Q: What does RPBE at r2SCAN's lattice give for a Na–F defect pair (Na_Zn–F_O) in ZnO (zinc oxide) (q = 0, point group Cs)?
A: The mean distance from Na to 3 O neighbours (for the defect's Na) is 2.154 Å and the mean distance from F to 3 Zn neighbours (for the defect's F) is 2.114 Å.